At the r²SCAN+rVV10 level, C7H7N3O (P21/c) shows an average net Bader charge per C atom of 0.24 e, an average net Bader charge per H atom of 0.16 e, an average net Bader charge per O atom of -1.19 e and an average net Bader charge per N atom of -0.53 e. According to r²SCAN+U, CaMnTi8P12O48 (R-3, rhombohedral) has an average net Bader charge per Ca atom of 1.70 e, an average net Bader charge per Mn atom of 1.63 e, an average net Bader charge per Ti atom of 2.51 e, an average net Bader charge per P atom of 3.91 e and an average net Bader charge per O atom of -1.47 e. According to r²SCAN+rVV10, Bi5InLa2 (Cmmm, orthorhombic) has an average net Bader charge per La atom of 1.44 e, an average net Bader charge per In atom of -0.07 e and an average net Bader charge per Bi atom of -0.56 e. At the r²SCAN+rVV10 level, Ca4P2Te (I-42d, tetragonal) shows an average net Bader charge per Ca atom of 1.41 e, an average net Bader charge per P atom of -2.06 e and an average net Bader charge per Te atom of -1.51 e. According to DFT-r2SCAN, CuBa2SbO6 (I4/mmm, tetragonal) has an average net Bader charge per Ba atom of 1.60 e, an average net Bader charge per Cu atom of 1.35 e, an average net Bader charge per Sb atom of 2.98 e and an average net Bader charge per O atom of -1.26 e. According to DFT-r2SCAN, ZnPdMg4 (I422, tetragonal) has an average net Bader charge per Mg atom of 1.27 e, an average net Bader charge per Pd atom of -3.03 e and an average net Bader charge per Zn atom of -2.04 e. At the DFT-r2SCAN level, Sc2Pd3Sn (P-3m1) shows an average net Bader charge per Sc atom of 1.62 e, an average net Bader charge per Pd atom of -1.13 e and an average net Bader charge per Sn atom of 0.13 e. According to DFT-r2SCAN, MoW11O36 (Pmmm, orthorhombic) has an average net Bader charge per W atom of 3.24 e, an average net Bader charge per Mo atom of 2.96 e and an average net Bader charge per O atom of -1.07 e.